Calculated properties

According to HSE06, an O vacancy (charge +1; the missing O was bonded to 3 In and 1 Ga; nearest metals In at 1.8 Å, Ga at 2.0 Å, In at 2.5 Å, In at 2.6 Å and Zn at 3.2 Å) in amorphous InGaZnO4 of low density (5.53 g/cm³) (remark: not checked against measurements; a learned potential made the glass) has an energy relative to the average of the states with one more and one fewer electron (positive means this form is never stable) of 0.71 eV.